Computed values

When KLi2As in R-3m is calculated with vdW-DF2, the K0 is 20 GPa.
When Rb2TiCl4Br2 in I4/mmm ((001)-plane biaxial strain: +1.6%) is calculated with DFT (r2SCAN), the cell volume per atom is 30.0 Å³/atom.
We ran r²SCAN+rVV10 on epsilon-InSe in P-6m2 (+1.5% uniaxial strain along [11-20], other dimensions held) and found that its strain energy Es is 1.426 meV atom⁻¹ and its uniaxial stress (tension positive) is 1.018 GPa.
We ran TM on BaYNO in P4/mmm and found that its formation enthalpy is -1.87 eV/atom.